Simulation summary

We ran PBEsol on Pt_Si in 3C-carborundum in F-43m, cubic (charge +2) (remark: from a small supercell, whose images affect the defect strongly) and found that its isotropic on-site force constant of Pt is 19.7 eV/Å².